With r2SCAN, we obtain for Au2Al (Pnma) (r2SCAN structure, axes b < a < c) a resistivity–mean free path product for transport along a, constant-λ approximation of 14.4 ×10⁻¹⁶ Ω m², a ρλ along the b axis at constant λ of 11.8 ×10⁻¹⁶ Ω m², a (ρ₀λ)_c, constant mean free path of 21.7 ×10⁻¹⁶ Ω m² and a ρλ product (constant mean free path, from the direction-averaged conductivity) of 15.0 ×10⁻¹⁶ Ω m².
With HSE06, we obtain for parkerite-type Rh₃Bi₂S₂ (structure relaxed with r2SCAN, axes chosen so that a > b > c) a ρλ product (constant mean free path, from the direction-averaged conductivity) of 37.0 ×10⁻¹⁶ Ω m².
Calculations on hexagonal Hf-Re compound HfRe₂ (P6₃/mmc) (at the r2SCAN equilibrium geometry) with r2SCAN+SOC yield a resistivity–mean free path product for transport along a, constant-λ approximation of 14.1 ×10⁻¹⁶ Ω m², a (ρ₀λ)_c, constant mean free path of 12.9 ×10⁻¹⁶ Ω m² and a ρλ product (constant mean free path, from the direction-averaged conductivity) of 13.7 ×10⁻¹⁶ Ω m².
With LAK, we obtain for cubic calcium rhodium hydride Ca₄Rh₃H₁₂ (Im3̄m) (at the r2SCAN equilibrium geometry) a ρ₀ × λ, isotropic constant electron mean free path of 18.9 ×10⁻¹⁶ Ω m².
With r2SCAN, we obtain for D88 Ti₅Si₃ (remark: not checked against measurements) a resistivity–mean free path product for transport along a, constant-λ approximation of 27.0 ×10⁻¹⁶ Ω m², a (ρ₀λ)_c, constant mean free path of 16.3 ×10⁻¹⁶ Ω m² and a product of bulk resistivity and electron mean free path, averaged over current directions, with constant mean free path of 22.1 ×10⁻¹⁶ Ω m².
With HSE06, we obtain for fcc ScH₂ (at the r2SCAN equilibrium geometry) a ρ₀ × λ, isotropic constant electron mean free path of 12.7 ×10⁻¹⁶ Ω m².
With r2SCAN, we obtain for YPt2Si2 (P4/nmm) (r2SCAN structure) a resistivity–mean free path product for transport along a, constant-λ approximation of 10.2 ×10⁻¹⁶ Ω m², a (ρ₀λ)_c, constant mean free path of 19.7 ×10⁻¹⁶ Ω m² and a ρλ product (constant mean free path, from the direction-averaged conductivity) of 12.2 ×10⁻¹⁶ Ω m².
Calculations on orthorhombic titanium arsenide TiAs₂ (Pnnm) (at the r2SCAN equilibrium geometry, lattice constants ordered c < a < b) with LAK yield a resistivity–mean free path product for transport along a, constant-λ approximation of 116 ×10⁻¹⁶ Ω m², a ρλ along the b axis at constant λ of 42.4 ×10⁻¹⁶ Ω m², a (ρ₀λ)_c, constant mean free path of 58.2 ×10⁻¹⁶ Ω m² and a ρλ product (constant mean free path, from the direction-averaged conductivity) of 60.7 ×10⁻¹⁶ Ω m².
Calculations on CsCl-type RhAl with r2SCAN+SOC (remark: not checked against measurements) yield a ρ₀ × λ, isotropic constant electron mean free path of 17.4 ×10⁻¹⁶ Ω m².
With PBEsol, we obtain for Y5Ge3C (P63/mcm) (r2SCAN structure) a resistivity–mean free path product for transport along a, constant-λ approximation of 58.1 ×10⁻¹⁶ Ω m², a (ρ₀λ)_c, constant mean free path of 13.1 ×10⁻¹⁶ Ω m² and a ρλ product (constant mean free path, from the direction-averaged conductivity) of 27.0 ×10⁻¹⁶ Ω m².
With PBEsol, we obtain for Heusler Cu₂HfAl (Fm3̄m) (remark: not checked against measurements) a ρ₀ × λ, isotropic constant electron mean free path of 11.6 ×10⁻¹⁶ Ω m².
Calculations on tetragonal K-Au-Sn compound KAu₄Sn₂ (I4̄c2) (at the r2SCAN equilibrium geometry) with PBEsol yield a resistivity–mean free path product for transport along a, constant-λ approximation of 22.9 ×10⁻¹⁶ Ω m², a (ρ₀λ)_c, constant mean free path of 13.2 ×10⁻¹⁶ Ω m² and a ρλ product (constant mean free path, from the direction-averaged conductivity) of 18.4 ×10⁻¹⁶ Ω m².